DFT results

## TaVO5 (P21/m), (010) surface, 5.6 Å film
DFT-PBEsol results
γ_surf: 0.6 J/m²

## Pb₆S₅Se (No. 12), (010) surface plane, 12.6 Å thick film
DFT-PBEsol results
γ_surf: 0.4 J/m²